- In-Zn-O in the amorphous phase (In:Zn at. ratio 1:5), O atom (bonded to 1 In and 4 Zn; 3.87 Å from the defect) at an O vacancy holding one H (charge +1; as H on metal; the missing O was bonded to 3 In; nearest metals In at 2.1 Å, In at 2.2 Å, In at 2.9 Å, In at 3.5 Å and Zn at 3.6 Å): DFT-r2SCAN (remark: such values missed their lab check; a learned potential made the glass) quadrupole coupling C_Q of ¹⁷O -2.52 MHz, field-gradient asymmetry η 0.73
- Si(100)-2×1 fully covered by F-Si-Si-F dimers, one impact of a neutral 15 eV Ar atom, incident along the normal, aimed at a point 0.1 Å from the highest Si atom, on a line that passes 0.59 Å from F 1.5 Å above the top and 0.10 Å from Si at the top, slab at 0 K, depths below the host's highest atom, negative above it: r2SCAN molecular dynamics (remark: one trajectory, not a mean) kinetic energy of the slab (at 328.4 fs) 4.27 eV
- gas-phase dissociation Nb(NtBu)Br3 → NbBr3 + NtBu: ωB97M-V//ωB97X-D3(BJ) (remark: not checked against measurements; the double hybrid and the other functionals disagree) bond dissociation energy at 0 K 5.47 eV
- AlN (wurtzite), Mg content 25% and Ti content 25% of cation sites, zero stress, single Al24Mg12Ti12N48 SQS, monodomain state: DFT-r2SCAN (remark: not checked against measurements) piezoelectric constant e33 1.97 C/m², piezoelectric constant e31 -0.54 C/m², piezoelectric constant e15 -0.18 C/m², piezoelectric constant e31,f of a clamped film -1.66 C/m²
- gas-phase dissociative ionization e⁻ + TaF4(NHMe) → TaF4 + NHMe⁺ (rearranged) + 2 e⁻: r2SCAN-D4//ωB97X-D3(BJ) (remark: not checked against measurements) thermochemical threshold energy at 0 K 10.08 eV
- zinc-blende SiGe in F-43m, interstitial Si, an ordered alloy, charge +1, spin 1/2, about C1 symmetry, nucleus: Si with 4 Si at 2.34 to 2.41 Å and 1 Ge at 2.74 Å, part of the defect, 2.41 Å from the atom with the most spin: PBEsol on HSE06 geometries (remark: this charge is never the stable one; sensitive to the k-mesh; the isotropic part lacks core polarization) isotropic ²⁹Si hyperfine coupling a -3.40 MHz, axial ²⁹Si hyperfine coupling b (A∥ = a + 2b) 0.88 MHz
- surface reaction Al(CH3)2BrCl_ads → Al(CH3)BrCl_ads + CH3_ads on Al3Ta(110), Al termination: optB88-vdW//rev-vdW-DF2 (remark: the same calculation in rev-vdW-DF2 missed its lab check; only an estimate, as no saddle converged) activation barrier from the adsorbed reactant 0.98 eV
- amorphous MoO3 slab with a surface OH density of 4.1 per nm², modeling the native oxide on molybdenum, reaction Ru(tmm)(CO)3 → Ru(tmm)(CO)2* + CO (Ru(tmm)(CO)3 = tricarbonyl(trimethylenemethane)ruthenium) at a full inhibitor layer of 3-hexyne (bound by hexyne + H* → C6H11*; 2.7 per nm²), less one molecule per cell,, 1.46 nm² supercell, gas pressure 10 Pa: transition-state theory on r2SCAN+rVV10 (remark: not checked against measurements; an unconfirmed saddle; one patch of a glass that a learned potential made; with estimated vibrations) Arrhenius activation energy of the reaction from the adsorbed state (250 °C) 1.95 eV, log10 of the prefactor of the reaction from the adsorbed state in s⁻¹ (250 °C) 13.5, log10 of the rate constant of the reaction from the adsorbed state in s⁻¹ (250 °C) -5.3, log10 of the reverse rate constant in s⁻¹ (250 °C) 10.9, log10 of the reaction probability per collision (250 °C) -16.3